Ac3I2O10 (space group I4/mmm) by HSE06 -> calculated band gap E_g 0.4 eV